{"compound": "orthorhombic PbGe₃O₈", "space_group": "Cmmm", "method": "PBEsol", "elastic Debye temperature [K]": 544.9}